DFT results

When the reactant complex of the gas-phase oxidative addition Rh(acac)(CO) + CH3OH → RhH(CH3O)(acac)(CO) (singlet; acac: acetylacetonate) is calculated with PW6B95-D3(BJ)//ωB97X-D3(BJ) (remark: not checked against measurements), the ΔH_298 with respect to the isolated reactants is -103.5 kJ mol⁻¹.